When a Be-for-Si substitution (Be(Si)) in 3C-SiC (F-43m) (charge -1, 1 unpaired electron, no free-carrier scattering, 1e20 defects/cm³) is calculated with PBEsol (partly with r²SCAN force constants) + T-matrix and Boltzmann transport (remark: the same calculation in r2SCAN missed its lab check on dopants that give free carriers; the defect's scattering is probably a little low; leaves out scattering by the defect's spin or reorientation; may not be converged in the phonon mesh; from a small supercell, whose images affect the defect strongly; sensitive to a small gap between the defect's levels), the reduction of the lattice thermal conductivity at 300 K is 42 % and the added thermal resistivity at 300 K is 1.5 m K/kW.

We ran r²SCAN + T-matrix and Boltzmann transport on interstitial O in wurtzite GaN (P63mc) (neutral, 1e20 defects/cm³, averaged over directions) (remark: this method missed its lab check; rough, as an atom is too loosely held to be harmonic) and found that its reduction of the lattice thermal conductivity at 300 K is 59 % and its added thermal resistivity at 300 K is 6.0 m K/kW.